r²SCAN+rVV10 predicts that bis(ethylcyclopentadienyl)ruthenium adsorbed on a full inhibitor layer of acetone (bound by acetone → C3H5O* + ½ H2; 3.4 per nm²), less one molecule per cell, on clean TiN (100) facet (1.78 nm² supercell) has a shortest distance from the molecule's C to the surface's Ti of 3.00 Å, a height of the precursor's Ru above the undisturbed layer's top heavy atom of 1.6 Å and a net Bader charge of the adsorbed molecule of -0.01 e.